compound & symmetry & system & method & remark & result & experimental value \\
\hline
orthorhombic Mo$_4$Co$_3$Ir & Pmm2 & at 4 GPa & PET-OMat-S (machine-learned potential) & - & volume 13.3 Å³ per atom & - \\
MoNi2 & P6/mmm & - & DFT-LDA & doubtful: it includes the strain energy of another functional's geometry & formation energy -0.09 eV per atom & - \\
orthorhombic Mn$_2$Zn$_3$Al$_3$ & Pmmm & - & PET-OMat-S (machine-learned potential) & without LO-TO splitting & highest zone-center phonon frequency 350 cm⁻¹ & - \\
MnFe2Al3 & Cmmm & - & DFT-LDA & - & density of states within about 0.2 eV of the Fermi level 0.987 states/eV per atom; spin polarisation near the Fermi level -60.09 %; largest spin moment on one atom 2.028 μB & - \\
monoclinic ordered Ba$_{0.5}$Sr$_{0.5}$Ca$_2$P$_2$ & C2/m & - & Hartree-Fock & - & computed smallest direct gap 7.825 eV & - \\
AlGeTaO6 & #102 & - & SevenNet-0 (machine-learned potential) & without LO-TO splitting & highest zone-center phonon frequency 823 cm⁻¹ & - \\
orthorhombic Pt$_2$CuSi & Fmmm & - & PET-OMat-S (machine-learned potential) & - & volume 14.0 Å³ per atom & - \\
hexagonal W$_3$GaC$_2$ & P6$_3$/mmc & at 16 GPa & DFT-LDA & - & density of states within about 0.4 eV of the Fermi level 0.587 states/eV per atom & - \\
CaZrSeO6 & P312 & +1.6% biaxial strain in the (11-20) plane & GLLB-SC & - & computed band gap 4.64 eV & - \\
orthorhombic Sc$_3$RhGaAl$_2$SnGe & Imm2 & - & PET-MAD-S 1.6 (machine-learned potential) & - & shear modulus (Hill average) 57.97 GPa; Young's modulus (Hill average) 143.9 GPa; highest zone-centre vibration of the computed cell 370.3 cm⁻¹; energy relative to the Pm order 7.372 meV/atom; Poisson's ratio (Hill average) 0.241; longitudinal speed of sound in a polycrystal 5.532 km/s & - \\
tetragonal AlGaSSe$_2$ & P4$_3$ & - & PET-OMat-S (machine-learned potential) & - & bulk modulus 27 GPa & - \\
tetragonal Mn$_4$FePtNi$_4$ & P4mm & +1.6% biaxial strain in the (001) plane & HSE06 hybrid DFT & - & density of states within about 0.2 eV of the Fermi level 0.183 states/eV per atom; spin polarisation near the Fermi level 30.44 %; largest spin moment on one atom 4.088 μB; energy relative to the unstrained cell 3.116 meV/atom; mean in-plane stress, positive in tension 2.421 GPa & - \\
rhombohedral NiMn$_2$TiO$_6$ & R3 & - & PET-OMat-S (machine-learned potential) & without LO-TO splitting & highest zone-center phonon frequency 646 cm⁻¹ & - \\
tetragonal Cu$_6$TaVTe$_8$ & P$\bar{4}$m2 & +3% biaxial strain in the (110) plane & DFT (PBEsol) & - & hole mass (harmonic mean over directions) 0.398 m_e; energy relative to the unstrained cell 9.264 meV/atom; mean in-plane stress, positive in tension 1.962 GPa & - \\
CrTa4NbGe6 & P2/m & - & r2SCAN meta-GGA & - & density of states within about 0.4 eV of the Fermi level 0.542 states/eV per atom; spin polarisation near the Fermi level 7.92 %; shear modulus (Hill average) 60.34 GPa; Young's modulus (Hill average) 158.4 GPa; largest spin moment on one atom 3.198 μB; Poisson's ratio (Hill average) 0.313 & - \\
CH7F5N6O2S & P-1 & - & mBEEF & - & mean electron effective mass 8.98 electron masses & - \\
MnPd2In & Fm-3m & - & HSE06 hybrid DFT & - & density of states within about 0.2 eV of the Fermi level 0.323 states/eV per atom; spin polarisation near the Fermi level -13.14 %; largest spin moment on one atom 4.471 μB & ordered moment 4.3 μB (cubic, for Mn, 4.2 K) \\
monoclinic IrSeSO$_8$ & Cm & - & rev-vdW-DF2 & - & mean distance from the Ir site to its 6 nearest neighbours 2.020 Å & - \\
tetragonal VPO$_5$ & P4$_2$/mbc & -1% uniaxial strain along [001] & WC & - & computed band gap 1.87 eV & - \\
FeCuGa2 & P4/mmm & -2.4% uniaxial strain along [001] & DFT (PBEsol) & - & mean transverse strain 1.013 % & - \\
tetragonal Mn$_2$Zn$_2$N & P4/mmm & - & DFT-LDA & - & volume 11.7 Å³ per atom & - \\
orthorhombic Mg$_5$Ag$_6$Pb & Immm & - & DFT (PBEsol) & - & bulk modulus 70 GPa & - \\
orthorhombic ordered Zr$_{0.5}$Ti$_{2.5}$O$_4$ & Cmmm & - & HSE06 hybrid DFT & - & computed band gap 0.00 eV & - \\
Au4Ga3Bi3 & P3m1 & +1% biaxial strain in the (0001) plane & r2SCAN+SOC & - & density of states within about 0.2 eV of the Fermi level 0.387 states/eV per atom & - \\
fcc Rh & - & -2% biaxial strain in the (110) plane & AM05 & - & density of states within about 0.2 eV of the Fermi level 1.228 states/eV per atom; mean Fermi velocity 6.358 10⁵ m/s; energy relative to the unstrained cell 23.03 meV/atom; mean in-plane stress, positive in tension -13.73 GPa & - \\
monoclinic Bi$_3$SbSe$_3$ & P2$_1$/m & - & WC & doubtful: it includes the strain energy of another functional's geometry & formation energy -0.20 eV per atom & - \\
hexagonal BaGe$_5$ & P6/mmm & - & DFT (PBEsol) & without LO-TO splitting & highest zone-center phonon frequency 211 cm⁻¹ & - \\
rhombohedral Hf$_2$Zr$_2$C$_3$O & R$\bar{3}$m & at 15 GPa & vdW-DF-cx & - & density of states within about 0.2 eV of the Fermi level 0.281 states/eV per atom & - \\
trigonal Sn$_3$Bi$_2$Se$_6$ & P$\bar{3}$1m & - & MACE-MPA-0 (machine-learned potential) & without LO-TO splitting & highest zone-center phonon frequency 152 cm⁻¹ & - \\
tetragonal Au$_2$CuGa & P4/mmm & - & WC & without LO-TO splitting & highest zone-center phonon frequency 188 cm⁻¹ & - \\
monoclinic Na$_2$LaSbTe$_3$S & Pm & - & r2SCAN meta-GGA & - & hole mass (harmonic mean over directions) 0.494 m_e & - \\
trigonal GaSiO$_3$ & P$\bar{3}$1m & - & MACE-MPA-0 (machine-learned potential) & - & elastic constant C44 34.56 GPa; Poisson's ratio (Hill average) 0.296; longitudinal speed of sound in a polycrystal 7.437 km/s; transverse speed of sound in a polycrystal 4.003 km/s; elastic Debye temperature 584.6 K & - \\